## La2Sn (10-10) in P6_3/mmc, hexagonal, thickness t = 14.7 Å
PBE results
density of states N(E) averaged over approximately EF ± 0.2 eV: 1.448 states/eV per atom

## TaMoSe2S2, 2D slab
r2SCAN results
density of states N(E) averaged over approximately EF ± 0.4 eV: 0.464 states/eV per atom
ΔE_mix vs. isostructural 2D TaMoSe4 and 2D TaMoS4: -3.844 meV per atom

## silver, (001)-cut slab, thickness ~12 Å, Au replacing the outermost Ag atoms
LDA results
E_vac − EF: 5.5 eV

## LuScNi2Sb2 in R3m, rhombohedral
SevenNet-l3i5+D3(BJ) (machine-learned potential) results
stiffness matrix element C44: 46.05 GPa
VRH Poisson's ratio: 0.347
polycrystalline longitudinal sound velocity: 4.578 km s⁻¹
vt (polycrystal): 2.215 km s⁻¹
ΘD (elastic): 277.3 K